Simulation summary

vdW-DF-C09 gives Sn2Zn2SeTe3 (P3m1) a direction-averaged hole mass m_h (harmonic mean) of 0.458 mₑ. DFT-LDA gives C6H12O6Re2S2 (P-1) (at 4 GPa) (remark: doubtful) an effective mass of electrons of 1.99 mₑ. HLE16 predicts that Na2CaMnP2O8 (P-3m1) (remark: doubtful) has a direction-averaged hole mass m_h (harmonic mean) of 2.385 mₑ. HSE predicts that CoRuNi4Zn2C2 (I4/mmm) has a volume per atom of 11 Å³ per atom. vdW-DF-cx predicts that Cs2BaCd2Se4 (C2/m) has a calculated minimum vertical band gap of 1.562 eV. PET-OMat-S (machine-learned potential) predicts that CaGd3Cd12 (P-6m2) has a VRH shear modulus G of 15.66 GPa, an E_Hill of 42.30 GPa, an elastic constant C11 of 61.73 GPa, an elastic constant C12 of 42.15 GPa, an elastic constant C13 of 31.65 GPa and an elastic constant C33 of 94.63 GPa. r²SCAN predicts that Sc4S3 (Cmmm) (+3.38% shear strain between [010] and [100]) has a DOS within ~0.2 eV of E_F of 0.490 states/eV per atom, a strain-induced change in total energy of 2.834 meV atom⁻¹ and a shear stress τ of 1.403 GPa. GLLB-SC gives Cu4InGaAl2S8 (Amm2) an effective mass of electrons of 0.23 mₑ.